Calculated properties

According to DFT-PBEsol, the (11$\bar{2}$0) AuMn$_4$N$_2$Ni surface (space group P$\bar{6}$m2) (4.2-Å-thick slab) (remark: doubtful) has an average nearest-neighbor distance of 2.029 Å, a slab thickness d between the centres of the outermost atoms of 2.937 Å and a min. internuclear distance of 1.869 Å. At the DFT-PBEsol level, AuMgP (space group P3m1) shows a minimum optical phonon frequency ω$_{min}$ at the Γ point (imaginary modes negative) of 48.14 1/cm. At the r2SCAN+rVV10 level, the (10$\bar{1}$1) Co$_2$Ni$_3$ surface (space group R$\bar{3}$m) (8.4-Å-thick slab) (remark: doubtful: it includes the strain energy of another functional's geometry) shows a surface energy per unit area of 2.9 J/m2. According to DFT-PBEsol, ordered In$_{1.5}$Ga$_{0.5}$AlN$_2$P (space group C2) (remark: doubtful: it relaxed to a cell whose proportions differ from the given one's by over 8%) has a calculated band gap of 0.0 eV. At the DFT-r2SCAN level, S-site Br ($\mathrm{Br_{S}}$) (site 2 of 3) in S$_8$V$_5$ (space group C2/m) (site fraction 1/16) shows an a of 11.42 Å, a unit cell dimension b of 6.753 Å, a c lattice constant of 8.092 Å, an average distance from the dopant site to its 3 nearest neighbors of 2.541 Å and a ΔV/V (per-atom volumes) of 3.098 %. According to DFT (LDA), Ni-site Li ($\mathrm{Li_{Ni}}$) (site 3 of 4) in Al$_5$Co$_3$Ni$_4$Ti$_2$ (space group P4mm) (25% Li-doped) has an electronic DOS in a window of about ±0.4 eV centered on the Fermi energy of 0.693 states/eV per atom, a total spin moment m$_s$ of the cell of 0.000 μ_B and a max. atomic spin moment m$_s$ of 0.000 μ_B. According to DFT-HSE06, Mg-site Li ($\mathrm{Li_{Mg}}$) in ordered Rb$_{0.5}$Na$_{0.5}$MgBi (space group P4mm) (site fraction 1/8) (remark: doubtful: it includes the strain energy of another functional's geometry) has a ΔE$_{sub}$ of 0.4 eV. At the PET-OMat-S (machine-learned potential) level, Ti5Ni3Pd3Al (space group Imm2) shows a V/N of 14 Å³ per atom.